Calculated properties

Task: estimate the ωB97M-V/SMD//B3LYP-D4 result for the aqueous cleavage of the B-O bond of B(OH)2-OSi(OH)3 (a cluster model of borosilicate glass) by water (helped by acetic acid) (with 3 extra explicit water molecules and 1 M etchant, via an associative route) (remark: this method missed its lab check).
Answer: electronic energy ΔE of the product complex referenced to the free reactants -63.3 kJ mol⁻¹

Q: What does ωB97M-V/SMD//B3LYP-D4 give for the aqueous cleavage of the Si-Si bond of SiH-Si at a corner of a ten-atom cage cut from silicon and capped with H, as on a (111) face (a cluster model of silicon) by F⁻ (with 3 extra explicit water molecules and 1 M etchant, via an associative route) (remark: this method missed its lab check)?
A: The electronic energy ΔE of the product complex referenced to the free reactants is -65.1 kJ mol⁻¹.

Task: estimate the ωB97M-V/SMD//B3LYP-D4 result for the aqueous cleavage of the Si-Si bond of Si(SiH3)F2-SiH3 (a cluster model of silicon) by NH3 (3 further explicit waters, etchant at 1 mol/L, associative path) (remark: this method missed its lab check).
Answer: electronic energy ΔE of the product complex referenced to the free reactants -173.2 kJ mol⁻¹

Q: What does ωB97M-V/SMD//B3LYP-D4 give for the aqueous In(OH)₂(H₂O)-NHIn(OH)₂(H₂O) + H₃PO₄ reaction (In–N cleavage, InN cluster model) (3 additional explicit waters, etchant concentration 1 mol/L, via initial coordination of the entering group to the metal) (remark: this method missed its lab check; includes the metal's uptake of water; the metal may hold too few waters; forms with a further bridge, which can be much lower, were left out)?
A: The electronic energy ΔE of the product complex referenced to the free reactants is -167.9 kJ mol⁻¹.

Q: What does ωB97M-V/SMD//B3LYP-D4 give for the aqueous cleavage of the Si-O bond of Si(OH)2F-OSi(OH)3 (a cluster model of SiO2) by NH2OH (by its O) (3 further explicit waters, etchant at 1 mol/L, associative path) (remark: this method missed its lab check)?
A: The electronic energy ΔE of the product complex referenced to the free reactants is -31.5 kJ mol⁻¹.

Task: estimate the ωB97M-V/SMD//B3LYP-D4 result for Si–C bond cleavage by aqueous HF₂⁻ in the low-k organosilicate cluster model SiF₃-CH₃ (with 3 extra explicit water molecules and 1 M etchant, via an associative route) (remark: this method missed its lab check).
Answer: electronic energy ΔE of the product complex referenced to the free reactants -148.7 kJ mol⁻¹

Task: estimate the ωB97M-V/SMD//B3LYP-D4 result for the aqueous cleavage of the Si-Si bond of Si(OH)3-SiH3 (a cluster model of silicon) by F⁻ (6 further explicit waters, etchant at 1 mol/L, associative path) (remark: this method missed its lab check).
Answer: electronic energy ΔE of the product complex referenced to the free reactants -153.4 kJ mol⁻¹

Q: What does ωB97M-V/SMD//B3LYP-D4 give for the aqueous cleavage of the Sn-O bond of Sn(OH)3-OZn(OH)(H2O)2 (a cluster model of an oxide of In, Ga, Zn or Sn, such as IGZO or ITO) by HF2⁻ (3 further explicit waters, etchant at 1 mol/L, a path on which the metal first binds the new group) (remark: this method missed its lab check; includes the metal's uptake of water; the metal may hold too few waters; forms with a further bridge, which can be much lower, were left out)?
A: The electronic energy ΔE of the product complex referenced to the free reactants is -195.6 kJ mol⁻¹.

Task: estimate the ωB97M-V/SMD//B3LYP-D4 result for the aqueous cleavage of the Si-O bond of Si(OH)3-OAl(OH)3⁻ (a cluster model of a silicate of Al) by HF (with 3 extra explicit water molecules and 1 M etchant, via an associative route) (remark: this method missed its lab check; includes the metal's uptake of water; the metal may hold too few waters; forms with a further bridge, which can be much lower, were left out).
Answer: electronic energy ΔE of the product complex referenced to the free reactants -63.5 kJ mol⁻¹

Task: estimate the ωB97M-V/SMD//B3LYP-D4 result for the aqueous cleavage of the Si-Si bond of SiH2-SiH2 in the ring SiH2(SiH2)4 (a cluster model of amorphous silicon) by F⁻ (with 3 extra explicit water molecules and 1 M etchant, via an associative route) (remark: this method missed its lab check).
Answer: electronic energy ΔE of the product complex referenced to the free reactants -98.0 kJ mol⁻¹

Q: What does ωB97M-V/SMD//B3LYP-D4 give for the hydrolytic scission of the Si–N linkage of Si(OSiH₃)₃-NHSiH₃, a molecular model of silicon oxynitride, facilitated by H₃PO₄ in aqueous medium (with 3 extra explicit water molecules and 1 M etchant, via an associative route) (remark: this method missed its lab check)?
A: The electronic energy ΔE of the product complex referenced to the free reactants is -89.6 kJ mol⁻¹.

Q: What does ωB97M-V/SMD//B3LYP-D4 give for the aqueous cleavage of the Si-H bond of Si(SiH3)(NH2)(OH)-H (a cluster model of silicon with nitrogen) by HF2⁻ (3 further explicit waters, etchant at 1 mol/L, associative path) (remark: this method missed its lab check)?
A: The electronic energy ΔE of the product complex referenced to the free reactants is -154.7 kJ mol⁻¹.